[TASK] N on O's site with added H near the interface of amorphous SiO2 on amorphous InGaZnO4 (model 2), 3.5 Å into the amorphous InGaZnO4 from interface 2 (remark: one site in one model; one charge is only metastable; the glass itself may hold the carrier; the passivant doesn't stay bonded at the defect; the same calculation in HSE06 missed its lab check): transition level above valence band of amorphous InGaZnO4 (+1/0) = -0.10 eV
[HSE06 hybrid DFT] interstitial-type O defect near the boundary of non-crystalline Al2O3 on non-crystalline InGaZnO4, distance to interface 2 = 0.9 Å, in a-Al2O3, CN(O) = 2 at q = +2, CN(Al) = 3 at q = -2 (remark: one site in one model; a metastable level; not converged with the cell's size; this method missed its lab check): transition level above valence band of amorphous InGaZnO4 (0/-1) = 2.59 eV, transition level below conduction band of amorphous InGaZnO4 (0/-1) = 0.03 eV, transition level above valence band of amorphous Al2O3 (0/-1) = 2.43 eV, transition level below conduction band of amorphous Al2O3 (0/-1) = 3.01 eV
[r2SCAN meta-GGA] O-deficient site (V_O) with added Cl close to the a-HfO2/a-InGaZnO4 interface, in the amorphous HfO2, 5.7 Å away from interface 1 (remark: one site in one model; a metastable level in HSE06; the defect moves or rebonds away from this site; includes a wider rearrangement of the stack; the same calculation in HSE06 missed its lab check): transition level above valence band of amorphous InGaZnO4 (+2/+1) = 0.50 eV